Computed values

- MnFeF4, sheet: PBEsol density of states at the Fermi level 1.098 states/eV per atom, spin polarisation near the Fermi level -100 %
- CuGaInO₄ (R3m, no. 160): PW91 density of states at the Fermi level 0.387 states/eV per atom, spin polarisation near the Fermi level -97.52 %, largest spin moment on one atom 0.617 μB
- ZrCaSi₂ (Amm2, no. 38), (001) in-plane biaxial strain of +2%: PBEsol density of states at the Fermi level 0.500 states/eV per atom, mean Fermi velocity 3.981 10⁵ m/s, energy relative to the unstrained cell 11.12 meV/atom, mean in-plane stress, positive in tension 4.370 GPa
- VRb₂PAs (Immm, no. 71), at 4.5 GPa: PBE density of states at the Fermi level 0.384 states/eV per atom, spin polarisation near the Fermi level 33.37 %, largest spin moment on one atom 1.655 μB
- HgSiN2 (P-6m2): LDA density of states at the Fermi level 0.458 states/eV per atom, mean Fermi velocity 4.110 10⁵ m/s
- In₄Sb₃I₃ (P2/m, no. 10): optB86b-vdW density of states at the Fermi level 0.339 states/eV per atom
- molybdenum monophosphide (P6₃/mmc, no. 194): PBEsol (remark: doubtful) density of states at the Fermi level 0.448 states/eV per atom
- Sn₄Ir₃Fe (R3, no. 146), (0001) in-plane biaxial strain of +2.4%: PBEsol (remark: not the ground state) density of states at the Fermi level 0.561 states/eV per atom, spin polarisation near the Fermi level -54.85 %, largest spin moment on one atom 1.778 μB, energy relative to the unstrained cell 4.871 meV/atom, mean in-plane stress, positive in tension 1.960 GPa
- GaInAsSb (R3m, no. 160): r2SCAN density of states at the Fermi level 0.068 states/eV per atom
- Al₆MoTi (P4/mmm, no. 123), +2% [001] uniaxial strain: r2SCAN density of states at the Fermi level 0.264 states/eV per atom
- Ti2SiGe (Pmmm): PBEsol (remark: doubtful) density of states at the Fermi level 0.526 states/eV per atom
- NbVN₂ (P-6m2, no. 187), (11-20) in-plane biaxial strain of +2%: PBE density of states at the Fermi level 0.296 states/eV per atom, mean Fermi velocity 2.973 10⁵ m/s, energy relative to the unstrained cell 15.14 meV/atom, mean in-plane stress, positive in tension 12.31 GPa
- NbTa₂N₃ (P-62m, no. 189): PBE density of states at the Fermi level 0.121 states/eV per atom
- TiSi2 (Immm): PBE density of states at the Fermi level 0.466 states/eV per atom, mean Fermi velocity 6.083 10⁵ m/s
- InCaAs (P-62m, no. 189): PBE density of states at the Fermi level 0.523 states/eV per atom
- Li2PdIn (F-43m), +2% uniaxial strain along [111], other dimensions held: PBEsol density of states at the Fermi level 0.389 states/eV per atom, mean Fermi velocity 8.567 10⁵ m/s
- SiSn (Cm, no. 8): revPBE density of states at the Fermi level 0.440 states/eV per atom
- AlWNb (P-6m2, no. 187): r2SCAN density of states at the Fermi level 0.630 states/eV per atom, mean Fermi velocity 4.569 10⁵ m/s
- NiIrSi (P6₃/mmc, no. 194): revPBE density of states at the Fermi level 0.593 states/eV per atom
- Ti₃NbSi₂Ge₂ (Pm, no. 6), (001) in-plane biaxial strain of +1.5%: PBE density of states at the Fermi level 0.648 states/eV per atom, energy relative to the unstrained cell 3.366 meV/atom, mean in-plane stress, positive in tension 2.224 GPa
- rock-salt cadmium(II) telluride, (001) in-plane biaxial strain of -0.5%: LDA (remark: doubtful) density of states at the Fermi level 0.506 states/eV per atom
- TaTiGe₂ (Amm2, no. 38): PBE density of states at the Fermi level 0.470 states/eV per atom, mean Fermi velocity 5.861 10⁵ m/s
- AuPdSb (P4/nmm, no. 129): LDA density of states at the Fermi level 0.477 states/eV per atom
- Cu (Fm-3m): revPBE density of states at the Fermi level 0.310 states/eV per atom, mean Fermi velocity 10.82 10⁵ m/s, shear modulus (Hill average) 48.05 GPa, Young's modulus (Hill average) 128.4 GPa, elastic constant C11 163.6 GPa, elastic constant C12 114.0 GPa; vs expt.: shear modulus 46 GPa (fcc), Young's modulus 129.8 GPa (isotropic), C11 168 GPa (single crystal, 300 K), C12 124.9 GPa (fcc)